Calculated properties

At the HSE06 level, BaLaPSe (space group R3m) shows a Hill shear modulus of 32.65 GPa, an aggregate Young's modulus Y (VRH) of 81.44 GPa, an elastic tensor component C<sub>11</sub> of 95.85 GPa, an elastic tensor component C<sub>12</sub> of 29.28 GPa, an elastic tensor component C<sub>13</sub> of 35.65 GPa and an elastic tensor component C<sub>33</sub> of 90.39 GPa.